Calculated properties

layered perovskite K2SrTa2O7 by r²SCAN+D3(BJ) (remark: without LO-TO splitting) => ω_max(Γ) 816 cm⁻¹
Hf2SSe2Te (space group Pm) by r²SCAN+D3(BJ) => lattice constant a 6.441 Å, lattice parameter b 3.775 Å, c lattice constant 6.524 Å, density ρ 7.063 g/cc, ⟨dNN⟩ 2.637 Å, average distance between Hf and its 6 nearest neighbours 2.690 Å
ZrAl2Ga (space group I4/mmm) by DFT (LDA) => ΔEf -0.54 eV atom⁻¹
Ca3ZnO4 (space group Cmmm), -2.4% uniaxial strain along [001] by r²SCAN+D3(BJ)-ATM (remark: without LO-TO splitting) => ω_max(Γ) 541 cm⁻¹
copper tin chloride Cu2SnCl6 (space group R-3) by rVV10 => elastic stiffness constant C33 30.18 GPa, elastic stiffness constant C44 5.05 GPa, Poisson's ratio from the Hill-averaged bulk and shear moduli 0.305
Hg3S2Se (space group Cmc21) by Stillinger-Weber (force field) => atomic volume 26.1 Å3/atom
Nb-Ta-Ir compound Nb5TaIr2 (space group P-4m2) by AM05 (remark: doubtful: it includes the strain energy of another functional's geometry) => ΔEf -0.43 eV atom⁻¹
In2Ga4TeS3Se2 (space group Cm) by r²SCAN+rVV10+SOC => mixing enthalpy with respect to Cm InGa2Te2Se and Cm InGa2S2Se 4.794 meV atom⁻¹